First-principles data

r²SCAN run on cubic Ni2Mg3As in Fd-3m, cubic finished: magnetic moment = 0.00 μB/atom
r²SCAN run on rhombohedral ordered Mg0.5Zn0.5PtO3 in R3, rhombohedral finished: magnetic moment = 0.00 μB/atom
r²SCAN+U run on triclinic ordered Na0.75Li1.25FeO3 in P1, triclinic (remark: the magnetic order is undecided) finished: magnetic moment = 0.00 μB/atom
r²SCAN+U run on cubic Ti4Fe3CuO12 in Im-3, cubic finished: magnetic moment = 0.00 μB/atom
GGA-PBE run on Th3Pt3Sb4 in I-43d finished: magnetic moment = 0.00 μB/atom
r²SCAN+rVV10 run on orthorhombic YLaCsCl7 in Cmcm, orthorhombic finished: magnetic moment = 0.00 μB/atom
r²SCAN+rVV10 run on Pb2TeSe in Pm finished: magnetic moment = 0.00 μB/atom
r²SCAN run on rhombohedral KBH3 in R-3m, rhombohedral finished: magnetic moment = 0.00 μB/atom